Calculated properties

Tungsten at an interstitial site in luzonite Ga0.75Al0.25As (ordered phase of the alloy) was studied in r2SCAN, where its d_NN(W–Ga) at q = +2 equals 2.57 angstrom, its d_NN(W–Ga) at q = +1 equals 2.58 angstrom and its d_NN(W–Ga) at q = 0 equals 2.54 angstrom.